First-principles data

We ran HSE06 on the terbium palladium oxide Tb<sub>2</sub>Pd<sub>2</sub>O<sub>7</sub> (Fd-3m) and found that its density is 8.23 g/cm³ and its energy above competing phases is -63 meV/atom. When LaBi<sub>3</sub>Ge<sub>3</sub>Se<sub>9</sub>S<sub>3</sub> (R3c) is calculated with r²SCAN, the density is 5.87 g/cm³, the energy above competing phases is 71 meV/atom and the cohesive energy is 3.44 eV/atom. When the magnesium nickel germanide MgNiGe (P4/nmm) is calculated with PBEsol, the density is 5.57 g/cm³, the energy above competing phases is 30 meV/atom and the states at Fermi level is 0.56 per eV per atom. We ran r²SCAN on the barium lead aluminum oxide BaPbAl<sub>4</sub>O<sub>8</sub> (P2<sub>1</sub>) and found that its density is 4.75 g/cm³, its energy above competing phases is 25 meV/atom and its cohesive energy is 6.00 eV/atom. When La2BiV3O12 (C2/c) is calculated with r²SCAN, the density is 5.80 g/cm³, the energy above competing phases is 13 meV/atom and the cohesive energy is 6.12 eV/atom. We ran r²SCAN on the lead copper titanium oxide PbCu<sub>3</sub>Ti<sub>2</sub>O<sub>7</sub> (P6<sub>3</sub>/mcm) and found that its density is 6.39 g/cm³, its energy above competing phases is 179 meV/atom, its cohesive energy is 5.17 eV/atom and its states at Fermi level is 0.23 per eV per atom. We ran r2SCAN+rVV10 on Cs<sub>4</sub>Te<sub>2</sub>Se<sub>3</sub>S (P1) and found that its density is 4.64 g/cm³, its energy above competing phases is 2 meV/atom and its cohesive energy is 2.97 eV/atom. We ran r²SCAN on the barium scandium sulfide Ba<sub>3</sub>Sc<sub>2</sub>S<sub>6</sub> (R-3c) and found that its density is 4.05 g/cm³, its energy above competing phases is -27 meV/atom and its cohesive energy is 5.28 eV/atom. We ran r2SCAN+rVV10 on Tl<sub>2</sub>LaSbS<sub>4</sub> (C2) and found that its density is 6.02 g/cm³, its energy above competing phases is 27 meV/atom and its cohesive energy is 4.04 eV/atom. We ran r²SCAN on Ba<sub>13</sub>GeO<sub>14</sub> (P2<sub>1</sub>/m) and found that its density is 5.83 g/cm³, its energy above competing phases is 48 meV/atom and its cohesive energy is 5.17 eV/atom. We ran r2SCAN+U+rVV10 on Mg<sub>9</sub>MnO<sub>8</sub>(AsO<sub>4</sub>)<sub>2</sub> (R-3m) and found that its density is 3.98 g/cm³ and its energy above competing phases is -18 meV/atom. We ran r²SCAN on the strontium mercury cadmium oxide Sr<sub>3</sub>Hg<sub>4</sub>CdO<sub>8</sub> (R-3m) and found that its density is 7.07 g/cm³, its energy above competing phases is 18 meV/atom and its cohesive energy is 3.51 eV/atom. As measured, B2O3 (amorphous) has a density of 1.84 g/cm³ (293 K). As measured, B2O3 (phase not stated) has a cohesive energy of 6.467 eV per atom (heats of formation). We ran r²SCAN on B<sub>2</sub>O<sub>3</sub> (P3<sub>1</sub>21) and found that its density is 1.14 g/cm³, its energy above competing phases is 42 meV/atom and its cohesive energy is 6.68 eV/atom. We ran r2SCAN+rVV10 on InSi<sub>2</sub>P (P2<sub>1</sub>/m) and found that its density is 3.72 g/cm³, its energy above competing phases is 50 meV/atom and its cohesive energy is 4.08 eV/atom. We ran r²SCAN on ScAlTeO<sub>6</sub> (P-31c) and found that its density is 5.04 g/cm³, its energy above competing phases is 24 meV/atom and its cohesive energy is 5.51 eV/atom. When MoSiN<sub>4</sub> (P-6m2) is calculated with r²SCAN, the density is 5.75 g/cm³, the energy above competing phases is 568 meV/atom and the cohesive energy is 5.09 eV/atom. When the copper platinum chromium oxide CuPtCrO<sub>4</sub> (P4<sub>1</sub>22) is calculated with r2SCAN+U, the density is 8.07 g/cm³ and the energy above competing phases is 66 meV/atom. We ran r²SCAN on Na6NiSi2 (P-3m1) and found that its density is 1.57 g/cm³, its energy above competing phases is 13 meV/atom, its cohesive energy is 2.38 eV/atom and its states at Fermi level is 0.39 per eV per atom. When BaLaOF<sub>3</sub> (P4/nmm) is calculated with r²SCAN, the density is 5.45 g/cm³, the energy above competing phases is 21 meV/atom and the cohesive energy is 6.06 eV/atom. When the copper vanadium selenide Cu<sub>3</sub>VSe<sub>4</sub> (P-43m) is calculated with r²SCAN, the density is 5.33 g/cm³, the energy above competing phases is -124 meV/atom and the cohesive energy is 3.88 eV/atom. When ScBO3 (R-3c) is measured, the density is 3.47 g/cm³ (calcite, X-ray). When calcite-type ScBO<sub>3</sub> (R-3c) is calculated with r2SCAN+rVV10, the density is 3.47 g/cm³, the energy above competing phases is -8 meV/atom and the cohesive energy is 7.13 eV/atom. We ran r2SCAN+rVV10 on the copper beryllium aluminum telluride CuBe<sub>3</sub>AlTe<sub>5</sub> (P1) and found that its density is 5.17 g/cm³, its energy above competing phases is 15 meV/atom and its cohesive energy is 3.61 eV/atom. When Ge<sub>2</sub>SbAsSe<sub>2</sub> (P3m1) is calculated with r²SCAN, the density is 5.41 g/cm³, the energy above competing phases is 70 meV/atom, the cohesive energy is 3.16 eV/atom and the states at Fermi level is 0.05 per eV per atom. We ran revTPSS on the Ta-Pt compound TaPt<sub>2</sub> (Cmcm) and found that its density is 19.98 g/cm³ and its states at Fermi level is 0.43 per eV per atom.